Simulation summary

gaseous TaOCl2, name: dichlorooxotantalum
functional: binary-encounter-Bethe (BEB) theory on Hartree-Fock orbitals with an ωB97M-V threshold
remark: not checked against measurements; Hartree-Fock's electronic state may differ from DFT's
total electron-impact ionization cross section at 70 eV: 10.9 Å²
total electron-impact ionization cross section at 100 eV: 10.7 Å²
total electron-impact ionization cross section at 200 eV: 8.65 Å²
total electron-impact ionization cross section at 500 eV: 5.14 Å²
total electron-impact ionization cross section at 1000 eV: 3.13 Å²

α-quartz SiO2, oxygen interstitial (O_i), charge -1, spin 1/2, about C1 symmetry, nucleus: O with 2 Si at 1.69 to 1.80 Å, part of the defect, 1.98 Å from the atom with the most spin
functional: HSE06
principal ¹⁷O hyperfine value (smallest in size): 63.9 MHz
principal ¹⁷O hyperfine value (middle in size): 64.3 MHz
principal ¹⁷O hyperfine value (largest in size): -178 MHz
core-polarization part of the isotropic ¹⁷O hyperfine coupling: 69.0 MHz

vacuum-separated HfO2 (011) slab containing 8 cation planes and constructed from the non-centrosymmetric orthorhombic structure (space group Pca2_1), polar c axis, +1.5% in-plane biaxial strain, unpassivated
functional: r²SCAN+rVV10
remark: not checked against measurements
in-plane stress along the cell's 5.30 Å edge (of the equally strained bulk crystal, positive if tensile): 6.23 GPa
in-plane stress perpendicular to the cell's 5.30 Å edge (of the equally strained bulk crystal, positive if tensile): 5.34 GPa
in-plane shear stress magnitude along the cell's 5.30 Å edge (of the equally strained bulk crystal): 0.01 GPa

gaseous ZnCl(dmae)⁺, doublet, rearranged, cation of: chloro(2-dimethylaminoethoxo)zinc
functional: ωB97X-D3(BJ)
Hirshfeld charge on the Zn atom: 0.64 e
Hirshfeld charge on the Cl atom: -0.23 e
Hirshfeld spin population on the Zn atom: 0.00
Hirshfeld spin population on the Cl atom: 0.00

low-density a-InGaZnO4 (ρ = 4.75 g/cm³), Ga atom (neighbours O at 1.80, 1.82, 1.86 and 1.88 Å; nearest metal Ga at 2.75 Å; 4.09 Å from the defect) at interstitial H (charge 0; as H on metal; nearest metals Zn at 1.6 Å, Ga at 3.5 Å, Ga at 4.1 Å, Ga at 4.2 Å and In at 4.4 Å)
functional: LAK on r²SCAN geometries
remark: a learned potential made the glass; the isotropic part lacks core polarization; this form is never the stable one in HSE06
isotropic ⁶⁹Ga hyperfine coupling: -13.8 MHz
principal ⁶⁹Ga hyperfine value (smallest in size): -6.1 MHz
principal ⁶⁹Ga hyperfine value (middle in size): -17.2 MHz
principal ⁶⁹Ga hyperfine value (largest in size): -18.1 MHz

cleavage of the Ge–Si bond by HF in water for the Ge(SiH3)F2-SiH3 cluster model of SiGe, adduct-free direct pathway, 1 M etchant, 3 added explicit waters
functional: ωB97M-V/SMD//B3LYP-D4
remark: this method missed its lab check; ωB97M-V's barriers for Ge and SiGe are far above those from measured etch rates
gas-phase electronic part of the Gibbs energy barrier at 25 °C: 149.3 kJ/mol
continuum solvation part of the Gibbs energy barrier at 25 °C: -34.0 kJ/mol
zero-point part of the Gibbs energy barrier at 25 °C: -4.3 kJ/mol
thermal enthalpy part of the Gibbs energy barrier at 25 °C: 2.0 kJ/mol
entropic (-TΔS) part of the Gibbs energy barrier at 25 °C: 48.1 kJ/mol

gas-phase dissociation SiMe(NMe2)2 → SiMe(NMe2) + NMe2
functional: CCSD(T)//ωB97X-D3(BJ)
remark: not checked against measurements
bond dissociation energy at 0 K: 2.22 eV

Cl atom transfer from adsorbed SiClF3 to the Si-terminated CoSi2(111) surface, leaving SiF3*
functional: rev-vdW-DF2
remark: not checked against measurements
reaction energy (each species adsorbed separately): -0.77 eV

TiAl3 [I4/mmm, no. 139], gallium diffusion via vacancies, substituting for Al, as a complex with a vacant Al site
functional: RPBE on r²SCAN geometries
remark: the same calculation in r2SCAN missed its lab check; an upper bound
activation energy of diffusion at a fixed vacancy concentration: 0.84 eV

an isolated pair of neutral O and Ti atoms, lowest electronic state found, relative to the separate atoms
functional: scalar-relativistic ωB97M-V
remark: not checked against measurements
interaction energy (0.9 Å apart): 35.08 eV
interaction energy (1 Å apart): 17.95 eV
interaction energy (1.1 Å apart): 7.629 eV
interaction energy (1.2 Å apart): 1.127 eV
interaction energy (1.3 Å apart): -2.901 eV
interaction energy (1.4 Å apart): -5.201 eV

a-SiOCN (11 at.% H, Si40O40N18C10H14 supercell), one CH4 molecule, min.-energy site, 1 cell, d(center–nearest atom) = 2.94 Å in pristine glass, min. contact d(H···H) = 2.45 Å
functional: PBE0-D3(BJ) on r²SCAN+rVV10 geometries
remark: not checked against measurements; the glass is a bond-switching model
solution energy (from the free gas, negative if bound): -0.37 eV

wurtzite GaN with Mg on 12.5% of the cation sites and Hf on 12.5% of the cation sites, stress-free, one quasi-random Ga36Mg6Hf6N48 cell, single domain
functional: HSE06
remark: the same calculation in r2SCAN+rVV10 missed its lab check
piezoelectric constant d33: 8.0 pm/V
piezoelectric constant d31: -3.2 pm/V
piezoelectric constant d15: -2.9 pm/V
piezoelectric constant d33,f of a clamped film (along c): 5.49 pm/V

elementary step CHC* → C2* + H* on the Al-terminated (110) surface of γ-TiAl
functional: rev-vdW-DF2
remark: this method missed its lab check
activation barrier from the adsorbed reactant: 1.28 eV

loss of one H atom from adsorbed CH3CHOH to the Cu(111) surface, leaving CH2CHOH* and H*
functional: rev-vdW-DF2
C-H distance in the transition state (breaking bond): 1.46 Å
magnitude of the transition state's imaginary frequency (rigid slab): 937 cm-1
net Bader charge on the adsorbate in the transition state: 0.15 e
zero-point correction to the forward barrier: -0.20 eV

polar orthorhombic (space group No. 29) ZrO2 co-substituted with Ga (6.25% of cation sites) and Sc (6.25% of cation sites) plus compensating O-site vacancies (3.12% of O sites), σ = 0, single SQS configuration, Zr28Ga2Sc2O62
functional: r²SCAN+rVV10
remark: the polar phase is strongly distorted
effective coordination number of Ga: 4.9
mean bond length of Ga: 1.957 Å
effective coordination number of Zr: 6.4
mean bond length of Zr: 2.133 Å
effective coordination number of Sc: 5.8
mean bond length of Sc: 2.097 Å

aqueous cleavage of the Ge-Ge bond of GeH3-GeH3 (a cluster model of germanium) by HF2⁻, microsolvated by 3 extra waters, 1 mol/L etchant, direct reaction without forming an adduct, not the most favorable path found
functional: PBE0-D3(BJ)/SMD//B3LYP-D4
remark: this method missed its lab check; rough, as a constrained structure stands in for a saddle; ωB97M-V's barriers for Ge and SiGe are far above those from measured etch rates
Gibbs energy barrier at 25 °C (largest rise from the reactants or any minimum reached first): 152.4 kJ/mol